| Formula | Symmetry | System | Functional | Result |
|---|---|---|---|---|
| In$_2$TeSe | R-3m, no. 166 | Cl-for-Se substitution, 1 out of 7 | mBEEF | average DOS within approximately ±0.4 eV of the Fermi level 0.459 states/eV per atom |
| TiS | P-6m2, no. 187 | Sn-for-Ti substitution, 1 out of 18 | r²SCAN | average DOS within approximately ±0.4 eV of the Fermi level 0.332 states/eV per atom |
| Al$_3$NiPtCo | P4/mmm, no. 123 | Au-for-Pt substitution, 1 out of 8 | PBEsol | average DOS within approximately ±0.4 eV of the Fermi level 0.441 states/eV per atom |
| NaMoO3F | P21/m | - | MS2 | computed minimum direct energy gap 3.518 eV |
| PdIr$_2$Y$_3$ | Cmmm, no. 65 | - | PET-OMat-S (machine-learned potential) | G$_{VRH}$ 39.43 GPa; Hill-averaged Young's modulus 105.9 GPa; Poisson's ratio (Voigt–Reuss–Hill average) 0.342 |
| Yb2PdPt5 | I4/mmm | - | PET-OMat-S (machine-learned potential) | volume per atom 17.0 A^3/atom |
| HgMgS$_2$ | R-3m, no. 166 | (11-20)-oriented surface, film thickness 3.9 Å | TASK | electron affinity (EA) 2.82 eV |
| MoW$_3$Ta$_2$N$_6$ | P3m1, no. 156 | neutral Ta-on-Mo antisite defect, 48 atoms/cell | r²SCAN | average DOS within approximately ±0.4 eV of the Fermi level 0.538 states/eV per atom |